Computed values

MgZrGa6 (space group Cm) by PET-OMAD-S (machine-learned potential) → formation energy from the elements -0.3 eV/atom
ZrCo₃Ge₂Si₂ (space group Pm) by HSE06 → formation energy from the elements -0.1 eV/atom
Mn₅NiCu₄ (space group P3m1) by r2SCAN (remark: not the ground state; doubtful) → formation energy from the elements 0.1 eV/atom
As3S3O2 (space group I4/mmm) by SevenNet-0+D3(BJ) (machine-learned potential) → formation energy from the elements -0.4 eV/atom